First-principles data

Mg6GaSi2 in Immm; r2SCAN; spectral width of the indefinite-permittivity range: 0.00 eV; average imaginary part of the interband relative permittivity (800–2500 nm): 51